DFT results

rhombohedral NaRhF6 (R-3, rhombohedral)
functional: r2SCAN+D3(BJ)
V/N: 13.6 Å3/atom

rhombohedral Mg2Cd2HgTe5 (R3m, rhombohedral), at 4.5 GPa
functional: HSE
calculated minimum direct band gap: 1.575 eV

CsLaO2 (R3m)
functional: r²SCAN
unit-cell edge length a: 3.754 Å
lattice parameter c: 20.91 Å
density: 5.932 g/cm³
mean nearest-neighbour distance: 2.622 Å

rhombohedral InGa4Al2Sb7 (R3m, rhombohedral)
functional: GGA-PBEsol
formation energy: -0.10 eV per atom

tetragonal MgTl2Se4 (P-42m, tetragonal), on the lattice of MgIn2Se4
functional: r²SCAN
calculated band gap: 0.66 eV

trigonal V2O (P-3m1, trigonal), on the lattice of Ti2O
functional: r²SCAN
mean nearest-neighbour distance: 2.133 Å
average distance from the V site to its 3 nearest neighbors: 2.133 Å

Al4NAs2Sb (I-4)
functional: DFT-LDA
remark: doubtful: the gap is so narrow that the bands may be crossed or inverted
calculated minimum direct band gap: 0.231 eV

hexagonal Fe6SiGe2 (P-62m, hexagonal)
functional: HSE
remark: doubtful
formation energy: -0.01 eV per atom

monoclinic ScAgSe2 (C2/m, monoclinic)
functional: PET-OMAD-S (machine-learned potential)
V/N: 20.8 Å3/atom

tetragonal MoAs (P4/nmm, tetragonal), on the lattice of MoSi
functional: GGA-PBEsol
remark: without LO-TO splitting
highest phonon wavenumber at q = 0 (without LO–TO splitting): 306 cm^-1

AlB2-type CaSi2, at 5 GPa
functional: BLYP
electronic density of states near the Fermi level (within about 0.2 eV): 0.536 states/eV per atom
average electron speed at the Fermi level: 6.316 10⁵ m/s

Pb4GeSn3 (P-43m)
functional: PET-OMat-S (machine-learned potential)
longitudinal sound speed in the polycrystalline material: 2.612 km s⁻¹
S-wave velocity of the polycrystalline material: 1.298 km s⁻¹
Debye temperature (elastic): 128.3 K

orthorhombic NiCuAl (Imm2, orthorhombic), on the lattice of PtCuAl
functional: r²SCAN
resistivity ρ at 300 K: 10.1 μΩ·cm

TiRhPdAg (Pmmm)
functional: DFT-LDA
electronic density of states near the Fermi level (within about 0.2 eV): 0.340 states/eV per atom
average electron speed at the Fermi level: 2.834 10⁵ m/s

Ni2Cu3 (P-3m1)
functional: HSE
V/N: 12.8 Å3/atom

tetragonal MgCo2Al3 (P4/mmm, tetragonal)
functional: PBEsol+DMFT
largest local d moment surviving at long times in the paramagnet: 0.146 μ_B
largest instantaneous d-electron local moment: 1.318 μ_B
quasiparticle mass enhancement 1/Z: 1.268

tetragonal RuCu4Al5 (P4/mmm, tetragonal)
functional: GGA-PBEsol
formation energy: -0.32 eV per atom

trigonal ScSiTe3 (P-31m, trigonal)
functional: rev-vdW-DF2
V/N: 30.2 Å3/atom

cubic MgLaScCd (F-43m, cubic)
functional: PET-OMat-S (machine-learned potential)
softest optical mode frequency at q = 0 (negative if unstable): 94.79 cm^-1

hexagonal La2CuAgGe2 (P-6m2, hexagonal)
functional: vdW-DF-cx
electronic density of states near the Fermi level (within about 0.2 eV): 0.348 states/eV per atom

monoclinic CsRbLi3Br5 (Cm, monoclinic)
functional: GGA-PBEsol
directionally averaged hole effective mass (harmonic mean): 1.175 m_0
Voigt–Reuss–Hill shear modulus: 8.20 GPa
VRH-averaged elastic modulus E: 21.02 GPa
Poisson's ratio (Voigt–Reuss–Hill average): 0.281
longitudinal sound speed in the polycrystalline material: 2.720 km s⁻¹

orthorhombic Li2GeSe2Te (Imm2, orthorhombic), +3% biaxial strain in the (001) plane, other dimensions held
functional: AM05
E(ε) − E(0): 8.111 meV atom⁻¹
⟨σ∥⟩ (tension positive): 1.662 GPa

rhombohedral In3Al2AsSb4 (R3m, rhombohedral), at 4.5 GPa
functional: DFT-LDA
V/N: 28.3 Å3/atom

orthorhombic IrNiSi2 (Pmm2, orthorhombic)
functional: r²SCAN
electronic density of states near the Fermi level (within about 0.2 eV): 0.272 states/eV per atom
average electron speed at the Fermi level: 5.636 10⁵ m/s
direction-averaged Drude plasma frequency: 4.790 eV
bulk resistivity × MFP, directional mean: 14.80 10⁻¹⁶ Ω m²